Simulation summary

r2SCAN run on YSbSi2As8Te6 [P-1], (101) facet (remark: perhaps lowered by a distortion) finished: E_surf = 0.30 J m⁻²
r2SCAN+rVV10 run on gallium aluminum oxide Ga11AlO18 [Cm], (010) facet finished: E_surf = 2.01 J m⁻²
r2SCAN run on lanthanum scandium oxide LaSc4O6 [Cmcm], (025) facet finished: E_surf = 1.10 J m⁻²
r2SCAN run on tantalum nickel beryllium silicide Ta3Ni4Be2Si2 [Immm], (110) facet, NM calculation finished: E_surf = 2.55 J m⁻²
r2SCAN+rVV10 run on ordered MgSn0.5Si0.5P2 [Pc], (110) facet finished: E_surf = 0.96 J m⁻²
r2SCAN run on niobium germanide Nb10Ge7 [P-31m], (11-20) facet finished: E_surf = 1.95 J m⁻²
r2SCAN+rVV10 run on Cu6Ga6Te5Se7 [P1], (10-1) facet finished: E_surf = 0.58 J m⁻²
r2SCAN run on WMoB8 [P-6m2], (20-21) surface finished: E_surf = 2.98 J m⁻²
PBEsol run on platinum germanide Pt11Ge6 [Amm2], (101) facet finished: E_surf = 1.29 J m⁻²
r2SCAN run on BiAuO3 [Pbcm], (100) surface finished: E_surf = 0.44 J m⁻²
r2SCAN+rVV10 run on cesium silver telluride CsAgTe [P-1], (02-1) facet finished: E_surf = 0.34 J m⁻²
r2SCAN+rVV10 run on silver niobium selenide AgNb2Se4 [R-3m], (0001) facet finished: E_surf = 0.20 J m⁻²
r2SCAN+rVV10 run on BaMg2Bi2 intermetallic [I4/mmm], (103) facet finished: E_surf = 0.50 J m⁻²
r2SCAN run on HgB4O7 [Pmn21], (100) facet finished: E_surf = 0.93 J m⁻²
r2SCAN run on silver iron fluoride AgFe2F7 [P-1], (011) facet (remark: may be polar) finished: E_surf = 0.51 J m⁻²
r2SCAN run on titanium iridium oxide Ti3IrO [Pnma], (101) facet finished: E_surf = 2.16 J m⁻²
r2SCAN+U run on aluminum vanadium oxide Al2VO4 [P4122], (103) facet (remark: may be polar) finished: E_surf = 1.98 J m⁻²
r2SCAN run on MnCoAs2 [P-3m1], (01-11) surface finished: E_surf = 1.02 J m⁻²
r2SCAN+rVV10 run on ordered TlIn0.5Ga0.5Te2 [I-42m], (321) facet finished: E_surf = 0.38 J m⁻²
r2SCAN+rVV10 run on Ti13Se8S18 [P-3m1], (0001) facet finished: E_surf = 0.18 J m⁻²
r2SCAN+rVV10 run on cadmium zinc beryllium sulfide Cd4ZnBe3S8 [Pc], (021) facet finished: E_surf = 0.61 J m⁻²
r2SCAN+rVV10 run on Sr3Cl2F4 [P4/nmm], (001) facet finished: E_surf = 0.33 J m⁻²
r2SCAN run on niobium tungsten boride Nb2WB2 [P4/mbm], (211) facet finished: E_surf = 3.41 J m⁻²
r2SCAN+rVV10 run on Be2AlSbTe2 [Cmc21], (100) facet finished: E_surf = 0.44 J m⁻²